First-principles data

Compound & Space group & Case & Method & Remark & Formation energy E$_{f}$ [eV] \\
\hline
InAl3AsSb3 & Pm & neutral In vacancy, 32-atom cell, from the pure elements & r2SCAN+D4 & doubtful & 2.5 \\